DFT results

With DFT (LDA), we obtain for the trigonal CoAg2Cu3(10-10) surface (P-3m1) (9.2 Å film) a magnetic moment per atom of 0.26 μB per atom.
Calculations on the tetragonal CoNiCu(110) surface (P4mm) (6.9 Å film) with hybrid DFT (HSE06) yield a magnetic moment per atom of 0.92 μB per atom.
Calculations on the (001) surface of Sc2TiMnSi2 (P-4m2) (14.1 Å film) with DFT (PBEsol) yield a magnetic moment per atom of 0.17 μB per atom.
With HSE06+D3(BJ), we obtain for monoclinic VTe3 (P21/m) a magnetic moment per atom of 0.21 μB per atom.
With LAK, we obtain for CaCrMoO6 (Cm) a magnetic moment per atom of 0.22 μB per atom.
With DFT (r2SCAN), we obtain for the (110) surface of VMn2Ga (Fm-3m) (8.1 Å film) (remark: doubtful) a magnetic moment per atom of 1.20 μB per atom.
With DFT (LDA), we obtain for MgNbCo2 (Fm-3m) a magnetic moment per atom of 0.18 μB per atom.
Experiment gives MnNi3 (Cu3Au type (L1_2), Pm-3m) a saturation moment per atom of 1.02 μB. With PBEsol+SOC, we obtain for MnNi3 (I4/mmm) (remark: not the ground state) a magnetic moment per atom of 0.88 μB per atom.
With hybrid DFT (HSE06), we obtain for the (11-20) surface of Co2Ni2InSb (P-6m2) (6.4 Å film) (remark: not the ground state) a magnetic moment per atom of 0.74 μB per atom.
Calculations on orthorhombic ZrCo2P2 (Fmmm) with optPBE-vdW yield a magnetic moment per atom of 0.21 μB per atom.
Calculations on the pyroxene-type iron metagermanate(001) surface (5.0 Å film) with r2SCAN+rVV10 yield a magnetic moment per atom of 0.80 μB per atom.
With DFT (PBEsol), we obtain for cubic WCrFeAl (F-43m) a magnetic moment per atom of 0.24 μB per atom.
Calculations on hexagonal HfMn6Sn6 (P6/mmm) with DFT (r2SCAN) yield a magnetic moment per atom of 1.56 μB per atom.
With DFT (r2SCAN), we obtain for the triclinic Fe4PdNi7(001) surface (P-1) (6.1 Å film) a magnetic moment per atom of 1.50 μB per atom.
Calculations on tetragonal Nb4CrFeB4 (P4/m) with OFR2 yield a magnetic moment per atom of 0.17 μB per atom.
Calculations on the (001) surface of HfVO4 (P21/c) (4.9 Å film) with DFT (PBEsol) yield a magnetic moment per atom of 0.16 μB per atom.
Calculations on the tetragonal FeZn2(001) surface (I41/amd) (10.9 Å film) with HSEsol yield a magnetic moment per atom of 0.91 μB per atom.
With rev-vdW-DF2+SOC, we obtain for a sheet of 2H-VSe2 (P63/mmc) (1 layer) a magnetic moment per atom of 0.34 μB per atom.
Calculations on the tetragonal UCu2Si2(100) surface (I4/mmm) (5.8 Å film) with DFT (LDA) yield a magnetic moment per atom of 0.47 μB per atom.
Calculations on the tetragonal Co4Cu(110) surface (I4/m) (11.7 Å film) with hybrid DFT (HSE06) (remark: doubtful: the cells may be in different spin or electronic states, so their differences needn't come from the stated change) yield a magnetic moment per atom of 1.61 μB per atom.
Calculations on hexagonal HoFe3C2 (P6/mmm) with mBEEF yield a magnetic moment per atom of 0.96 μB per atom.
Calculations on the cubic TiMn2Sb(110) surface (Fm-3m) (4.2 Å film) with DFT (PBEsol) (remark: doubtful) yield a magnetic moment per atom of 0.78 μB per atom.
Calculations on the orthorhombic NaNpCO5(100) surface (Pmn21) (9.7 Å film) with hybrid DFT (HSE06) yield a magnetic moment per atom of 0.25 μB per atom.
Calculations on rhombohedral DyTlSe2 (R-3m) with DFT (r2SCAN) yield a magnetic moment per atom of 1.22 μB per atom.